Calculated properties

YSc<sub>2</sub>InN<sub>4</sub> (space group #139), under uniaxial strain of -3% in the [110] direction / PBE / strain energy per atom: 11.19 meV/atom / uniaxial normal stress (compression negative): -9.403 GPa